Within GGA-PBE, the (11-20) surface of InGaAlAs3 (P3m1) (8.2 Å film) is found to have an EA of 3.97 eV.